compound & space group & case & functional & remark & result \\
\hline
tetragonal Sr$_{3}$Te$_{2}$S & I4/mmm & S on the Te site, at the defect's most favorable μ limit & r2SCAN+rVV10 with HSE06 band edges & - & formation energy at the VBM for charge state +2 1.04 eV; formation energy at the VBM for charge state 0 0.14 eV \\
zinc-blende InP & - & Ga substitutional on P & DFT (r2SCAN) & - & metastable (+4/+3) transition level above the valence band -0.21 eV \\
Ga4As3P & P-43m & P vacancy & r2SCAN with HSE06 band edges & further charges may be stable & 300 K emission peak width (FWHM) for capture of a VBM hole by the 0 charge state 0.37 eV \\
monoclinic Pt$_{5}$Se$_{4}$ & P2$_{1}$/c & isolated Si solute atom & DFT (r2SCAN) & it replaces Se & solution energy E$_{sol}$ at solute saturation 1.29 eV; volume change ΔV -2.9 Å³ per solute atom \\
Ca2YW2O8(AsO4) & I41/a & (116) surface, ending in O over O, O and O, from the bulk band edges & DFT (r2SCAN) & - & electron affinity χ 3.46 eV \\
La$_{2}$O$_{3}$ & - & v$_{\mathrm{La}}$-mediated Sc$_{\mathrm{La}}$ diffusion, hexagonal, q = -3 & RPA+ on r2SCAN's orbitals & this method missed its lab check & E$_{mig}$ (within the (0 0 1) plane) 1.96 eV \\
cubic NiSi$_{2}$ & Fm$\bar{3}$m & v$_{\mathrm{Ni}}$-mediated Zn$_{\mathrm{Ni}}$ diffusion, fluorite-type & DFT (r2SCAN) & In r2SCAN the search met a form with two or more host atoms on other elements' sites, 3.2 eV under the path's top & energy barrier for three-dimensional migration 3.55 eV; maximum E$_{saddle}$ among steps that move the dopant 3.23 eV \\
Mg3P2 & Ia-3 & Ni on Mg's site, in the growth that favours it most & r2SCAN with HSE06 band edges & further charges may be stable & formation energy at the VBM for charge state +1 1.24 eV; formation energy at the VBM for charge state 0 1.82 eV; formation energy at the VBM for charge state -1 3.49 eV; formation energy at the VBM for charge state -2 5.79 eV \\
beta-V$_{2}$O$_{5}$ & P2$_{1}$/m & Si substitutional on vanadium, reduced coordinates (0.2, 0.25, 0.4), position 2e & r2SCAN+rVV10 with HSE06 band edges & - & ZPL (e⁻ capture at q = 0) 1.90 eV; structural relaxation energy after a defect of charge 0 captures an electron 1.03 eV; average phonon energy for electron capture in charge state 0 66 meV; Huang–Rhys factor (lower bound) for electron capture in the 0 charge state 15.7; classical electron capture barrier for charge state 0 0.18 eV; peak photon energy emitted if electron capture by the 0 charge state is radiative 0.87 eV \\
diamond-cubic Ge & Fd-3m & Si on Ge's site next to interstitial F & hybrid DFT (HSE06) & shallow levels aren't counted & maximum stable charge 1 e; min. stable charge state -1 e \\
monoclinic PdTa$_{2}$S$_{6}$ & C2/m & missing Pd atom, at the defect's most favorable μ limit & r2SCAN+rVV10 with HSE06 band edges & further charges may be stable & formation energy at the VBM for charge state +2 1.11 eV; formation energy at the VBM for charge state +1 1.35 eV; formation energy at the VBM for charge state 0 1.31 eV; formation energy at the VBM for charge state -2 1.90 eV \\
LiNbO3-type ZnGeO$_{3}$ & R3c & Li substitutional on Zn & r2SCAN with HSE06 band edges & further charges may be stable & number of unpaired spins in charge state 0 1; number of unpaired spins in charge state -1 0.00 \\
monoclinic VMgBiO$_{5}$ & P2$_{1}$/c & Al substitutional on Mg & r2SCAN with HSE06 band edges & further charges may be stable & number of unpaired spins in charge state +1 0.00; number of unpaired spins in charge state 0 1 \\
BaSbO2Cl & Cmcm & Ba vacancy & hybrid DFT (HSE06) & further charges may be stable & (0/-1) acceptor level above the valence band 0.79 eV; (0/-1) acceptor level below the conduction band 3.19 eV; (-1/-2) double acceptor level above the valence band 0.82 eV; (-1/-2) double acceptor level below the conduction band 3.16 eV \\
CaVO3 & P-1 & (010) surface, ending in O over Ca, from the bulk band edges & r2SCAN+U & - & electron affinity χ 1.46 eV \\
(0001)-oriented trigonal Ga$_{2}$Pd$_{3}$NiLa$_{2}$ surface & P3m1 & terminated by Pd over Ga, Pd, La and Pd and, on the other side, terminated by La over Ni & DFT (r2SCAN) & - & surface energy γ̄ (mean of top and bottom surfaces) 1.12 J/m2; average tensile surface stress (τ$_{11}$ + τ$_{22}$)/2 0.6 N/m \\